First-principles data

| Formula | Symmetry | Case | Theory | Remark | Result |
|---|---|---|---|---|---|
| beta-gallium(III) oxide | C2/m | pair made of the O self-interstitial and H at an interstitial site, total magnetization (μB): 1 for q = 0, 0 for q = -1, metastable minimum for q = 0 | HSE06 | one charge is never the lowest (negative U) | (0/−) charge transition level above the VBM 1.73 eV; (0/−) charge transition level below the CBM 2.48 eV |
| β-Si3N4 | P63/m | C on Si's site next to Ti on Si's site, net spin 1 μB at charge -1 and 0 μB at charge -2, in a metastable form at charge -2 | r2SCAN | it has rearranged away from the named sites; this method missed its lab check | (−/2−) charge transition level above the VBM 3.60 eV; (−/2−) charge transition level below the CBM 1.39 eV |